Calculated properties

formula & symmetry & method & result \\
\hline
Hf6N5 & C2/m & r2SCAN meta-GGA & imaginary part of the interband dielectric function averaged over 800–2500 nm 40.6; volume-normalized absorption cross-section of a small spherical particle in water, averaged over λ = 700–1350 nm 4.1 μm² per μm³; volume-normalized absorption cross-section of a small spherical particle in water, averaged over λ = 400–700 nm 18.0 μm² per μm³ \\
Cu4Zn3Sn & Im-3m, cubic & r2SCAN meta-GGA & E_f 0.0 eV per atom \\